Na2PbNiF8 [Cmmm] by HSE → magnitude of the largest Ni magnetic moment within atomic spheres 1.73 Bohr magnetons
SrLaAuTe2S [Cmcm, orthorhombic] by HSE → calculated band gap 1.43 eV
AgPuO(PO4) [C2/c, monoclinic] by r2SCAN+U → mean atomic volume 15.1 Å³ per atom
BaGeMoO6 [P312, trigonal] by r²SCAN → bulk modulus B_0 102 GPa
chromium germanium carbide MAX phase by r²SCAN → reflectivity at 450 nm 50 %, reflectivity at 550 nm 47 %, reflectivity at 633 nm 52 %, reflectivity at 650 nm 53 %
Cs2VOF5 [I4mm] by r²SCAN → electron DOS effective mass 15 m0, effective density of states at the conduction band edge at 300 K 1.5e+21 per cm³, energy separation to the next conduction band 0.79 eV, hole effective mass 20 m0, density-of-states mass m_d* for holes 41 m0, valence-band effective DOS at 300 K 6.6e+21 per cm³
nickel ruthenium boride (NiRu2B2) [P4/mbm, tetragonal] by r²SCAN → optical dielectric constant (real part, 633 nm) -9.7, Im(ε) at 633 nm 35
intermetallic La2Mg16Ag [R3m, rhombohedral] by r²SCAN → La 5d contribution to N(E_F) in states per eV per La atom 1.46, La 4f contribution to N(E_F) in states per eV per La atom 0.11, Ag 4d contribution to N(E_F) in states per eV per Ag atom 0.027
vanadium copper antimonide (VCuSb) [P4/nmm, tetragonal] by r²SCAN → bulk modulus B_0 93 GPa
thallium cerium sulfide (Tl4CeS4) [C2/m, monoclinic] by r2SCAN+rVV10 → distance between the nearest cerium and sulfur atoms 2.70 angstrom, distance between the nearest thallium and sulfur atoms 2.89 angstrom
intermetallic Nb12RhPt3 [Pmmm, orthorhombic] by r²SCAN → optical dielectric constant (real part, 633 nm) -4.9, Im(ε) at 633 nm 36
Na4UO2(CO3)3 [Cc] by r²SCAN → stiffness matrix element C46 0.4 GPa